Simulation summary

formula & symmetry & case & theory & computed smallest direct gap [eV] \\
\hline
YScSi$_{2}$O$_{7}$ & #5 & - & HSE06 hybrid DFT & 6.827 \\
B$_{2}$NP & #187 & under 1 GPa pressure & r2SCAN+D3(BJ) & 0.564 \\